compound  symmetry  system  theory  remark  relaxed W_sep (1×1 cell, total for the two surfaces) [J/m²]
cubic strontia  Fm-3m, no. 225  mode I cleavage on (211), interlayer spacing 1.05 Å at the cut, mixed Sr/O termination on both faces  PBEsol on rescaled r2SCAN geometries  not checked against measurements; may depend on the slab's thickness  2.87